Computed values

* ScHfIr2 (space group P4/mmm, no. 123), (110) face, 11.0 Å thin film: DFT-r2SCAN surface energy per unit area 1.9 J m-2
* NiPt (space group I41/amd), (001) surface, 9.5 Å film: CHGNet 0.3.0 (machine-learned potential) surface energy per unit area 1.4 J m-2
* CsAgCdTe2 (space group I-4m2), (100) surface, 9.1 Å film: DFT-r2SCAN surface energy per unit area 0.3 J m-2
* Ni8Cu3 (space group C2/m, no. 12), (100) face, 7.5 Å thin film: DFT-HSE06 (remark: doubtful: it includes the strain energy of another functional's geometry) surface energy per unit area 1.5 J m-2